BaSrH2N2 (Amm2)
functional: r2SCAN
static relative permittivity: 17.0

tetragonal OsYGe3 (I4mm)
functional: HSE06
remark: doubtful: it includes the strain energy of another functional's geometry
heat of formation: -0.47 eV atom⁻¹

LuIn2Al (P4/mmm)
functional: PBEsol
C33: 115.5 GPa
C44: 38.52 GPa
ħω_p (directional average): 6.425 eV
ħω_p,ab: 6.600 eV
Drude plasma frequency for light polarized along c: 6.058 eV
directionally averaged resistivity–mean free path product: 10.85 10⁻¹⁶ Ω m²

Rb2Mg2AsBi (P4mm)
functional: PET-OMat-S (machine-learned potential)
bulk modulus K: 19 GPa

Ba2Pt (R-3m)
functional: HSE06
D(E) averaged from about 0.4 eV below to about 0.4 eV above EF: 0.525 states/eV per atom

BaZnSi3 (I-4m2)
functional: r2SCAN
electron-phonon resistivity at 300 K: 47.4 μΩ·cm

monoclinic Au3FrSe2 (C2/m)
functional: r2SCAN
volume: 32.3 Å3/atom

orthorhombic AuIrWV (Pmmm)
functional: r2SCAN
total EPC strength λ: 0.476
electron MFP at room temperature: 6.251 nm

orthorhombic WHfSi (Pnma)
functional: r2SCAN
remark: without LO-TO splitting
top zone-centre optical mode: 417 cm^-1

rhombohedral Ag6N2O6SeS (R3)
functional: PBEsol
volume: 14.4 Å3/atom

monoclinic Ca2CN2Cl2 (C2/m)
functional: PBEsol
conduction-band effective mass: 1.32 m_e

6H-SiC, +0.5% biaxial strain parallel to (10-10)
functional: r2SCAN
static relative permittivity: 10.0
expt.: unstrained SiC (6H, P63mc): static permittivity 9.7

KScSe2 (R-3m)
functional: B3PW91
calculated energy band gap: 2.73 eV

tetragonal Al6As5Sb (P-4m2), at 2 gigapascals
functional: r2SCANh
calculated energy band gap: 1.83 eV

orthorhombic Sn3Co2Mn (Cmmm), +2% equibiaxial strain in (100), other strain components zero
functional: r2SCAN
remark: doubtful: the cells may be in different spin or electronic states, so their differences needn't come from the stated change; without LO-TO splitting
top zone-centre optical mode: 235 cm^-1

tetragonal Zn2AuZr (P4/mmm)
functional: LDA
D(E) averaged from about 0.2 eV below to about 0.2 eV above EF: 0.761 states/eV per atom
average Fermi velocity: 4.545 10⁵ m/s